Calculated properties

Compound & Case & Theory & Remark & Minimum Hirshfeld spin population on any Cl atom & Highest chlorine atomic spin population (Hirshfeld) \\
\hline
gaseous V(NtBu)Cl3⁺ & doublet, cation of: (tert-butylimido)trichlorovanadium & ωB97X-D3(BJ) & the ion is at best metastable & -0.02 & 0.13 \\